crystal, space group, system, functional, remark, result, lab value
InAlAsSb, R3m, "(11-20) surface, 4.4 Å film", PBE, -, conduction band minimum below the vacuum level 3.68 eV, -
Ti2Nb2C3N, I4/mmm, -, PET-OMAD-S (machine-learned potential), -, formation energy per atom -1.01 eV per atom, -
Cd6Se5Te, P3m1, "In substituting for Cd (site 3 of 6), 1 in 18", PBEsol, "doubtful: the moment doesn't fit the electron count, so bands are partly filled on this k-mesh", total spin magnetic moment of the cell 0.556 μ_B; largest atomic spin magnetic moment 0.113 μ_B, -
BiSbTeSe2, -, sheet, PBE, -, mean NN distance 2.898 Å; vertical distance between the top and bottom atoms 7.452 Å; length of lattice vector a 4.208 Å; cell length b 7.278 Å; mean bond length at the Te site for 3-fold coordination 3.079 Å; mean bond length at the Se site for 3-fold coordination 2.917 Å, -
monoclinic ordered Cs0.5Rb0.5LaSi4, C2, -, PBEsol, -, electronic DOS in a window of about ±0.4 eV centered on the Fermi energy 0.307 states/eV per atom; alloy formation enthalpy from the C2221 parent compounds CsLaSi4 and RbLaSi4 2.757 meV per atom, -
C, -, "substitutional B in a sheet, substituted fraction x = 1/32", PBE+D3, -, work function φ 5.25 eV, -
orthorhombic ordered Hf0.5Ti0.5NCl, Pmm2, "sheet, 1L nanosheet", LDA, doubtful, ionization potential 6.24 eV, -
NaCl-type BaO, -, "(001)-oriented surface, 5.5 Å slab", PBEsol, -, conduction band minimum below the vacuum level 1.04 eV, BaO (Fm-3m): electron affinity 1 eV
GeSSe, P3m1, "sheet, 3 layers", LDA, doubtful, work function φ 5.96 eV, -
monoclinic Ga3As2Sb, Cc, "(010)-oriented surface, 7.1 Å slab", BLYP, -, calculated bandgap 0.93 eV, -
rhombohedral Rh3Pb2S2, R-3m, "N-for-S substitution, substituted fraction x = 1/8", PET-OMAD-S (machine-learned potential), -, energy of substitution 2.25 eV, -
monoclinic ordered Ge0.25Si0.75, Cm, "Ga-for-Si substitution (site 6 of 9), substituted fraction x = 1/18", PBEsol, -, energy of substitution 0.45 eV, -
MnPtS4, -, sheet, PBE+U, -, calculated bandgap 0.63 eV, -
TiZrSnS6, -, sheet, r²SCAN, -, ionization potential 6.64 eV, -
orthorhombic ordered Sn0.5Si0.5O2, Cmmm, "Al-for-Sn substitution, substituted fraction x = 1/8", r²SCAN, -, calculated largest gap near EF 3.302 eV; calculated HOMO-LUMO energy gap ΔEHL 0.000 eV, -
HfTiO4, -, "(100) film, about 8 Å thick, with Se for the outermost O", PBEsol, -, mean NN distance 1.946 Å; vertical distance between the top and bottom atoms 9.034 Å; shortest interatomic distance between a substituted site and the remainder of the film 2.548 Å, -